With r²SCAN, we obtain for a (110) slab of niobium molybdenum oxide NbMo2O6 [P42/mnm] an ionization potential (IP) of 5.23 eV.

Calculations on a (101) slab of α-CuAlCl4 with r²SCAN yield an ionization potential (IP) of 5.93 eV.

Calculations on a (001) slab of GeSiTe3 [C2/c] with r2SCAN+rVV10 yield an ionization potential (IP) of 5.43 eV.

Calculations on a (0001) slab of ilmenite CdSnO3 with r2SCAN+rVV10 yield an ionization potential (IP) of 6.46 eV.

Calculations on a (111) slab of lanthanum yttrium oxide La3YO6 [Ia-3] with r²SCAN yield an ionization potential (IP) of 4.92 eV.

Calculations on a (001) slab of silver mercury indium telluride AgHg2InTe4 [I-42m] with r²SCAN yield an ionization potential (IP) of 5.26 eV.

With r²SCAN, we obtain for a (011) slab of InB3O6 [Ibam] an ionization potential (IP) of 8.49 eV.

With r²SCAN, we obtain for a (010) slab of barium magnesium oxide BaMg2O3 [Cmc21] an ionization potential (IP) of 4.30 eV.

With r²SCAN, we obtain for a (100) slab of Cu2CdSnTe2S2 [C2] an ionization potential (IP) of 4.92 eV.

With r²SCAN, we obtain for the (100) surface of Cu3VSe4 [P-43m] an ionization potential (IP) of 4.50 eV.

With r2SCAN+rVV10, we obtain for the (100) surface of Sr2MnSn2O8 [C2/m] an ionization potential (IP) of 3.33 eV.

With r²SCAN, we obtain for a (010) slab of TaSbO4 [Pnna] an ionization potential (IP) of 5.62 eV.

Calculations on a (0001) slab of MoSeS [P-3m1] with r2SCAN+D4 yield an ionization potential (IP) of 4.84 eV.

With r2SCAN+rVV10, we obtain for a (10-10) slab of wurtzite CdSe [P63mc] an ionization potential (IP) of 5.97 eV. In experiments on CdSe (P63mc), the ionisation energy is 6.65 eV.

With r²SCAN, we obtain for a (110) slab of magnesium beryllium oxide MgBeO2 [I-42d] an ionization potential (IP) of 6.05 eV.

With r²SCAN, we obtain for the (010) surface of Bi4ZnO9 [P2/c] an ionization potential (IP) of 7.48 eV.

With r²SCAN, we obtain for a (010) slab of yttrium tungsten oxide YWO4 [Cmmm] an ionization potential (IP) of 4.33 eV.

With r2SCAN+rVV10, we obtain for the (010) surface of CaInBr3 [Cmcm] an ionization potential (IP) of 5.91 eV.

Calculations on a (20-1) slab of Zr2ON2 [C2/m] with r²SCAN yield an ionization potential (IP) of 6.14 eV.

Calculations on a (100) slab of calcium yttrium zinc sulfide CaY16Zn7S32 [P-43m] with r²SCAN yield an ionization potential (IP) of 5.62 eV.

Calculations on the (110) surface of chalcopyrite ZnSiAs2 [I-42d] with r²SCAN yield an ionization potential (IP) of 5.37 eV.

Calculations on a (001) slab of Li4OCl2 [I4/mmm] with r²SCAN yield an ionization potential (IP) of 6.08 eV.

With r2SCAN+rVV10, we obtain for a (001) slab of HgCdAsI [Pmma] an ionization potential (IP) of 5.63 eV.

With r2SCAN+rVV10, we obtain for a (100) slab of bismuthinite (Bi2S3) [Pnma] an ionization potential (IP) of 5.79 eV.